Calculated properties

* Ca2Mo3O8 (P63mc), ion: Cu, by: interstitial, directions: 1: HSE06 (on a learned potential's structures, which DFT didn't relax again where its forces were small, with any size correction from that potential's own relaxations, and in HSE06's lattice) migration barrier for interstitial Cu along the easiest path, by HSE06 1.05 eV
* Ga3Al5O12 (Imma), ion: Cu, by: interstitial, directions: 1: HSE06 (on a learned potential's structures, which DFT didn't relax again where its forces were small, with any size correction from that potential's own relaxations, and in HSE06's lattice) migration barrier for interstitial Cu along the easiest path, by HSE06 3.77 eV